First-principles data

ScCuOSe (P4/nmm) by DFT-PBEsol (remark: without LO-TO splitting) → highest zone-center phonon 559 cm-1
Gd2Ni2GeSi (P-6m2) by HISS → magnetic moment 2.6 μB/atom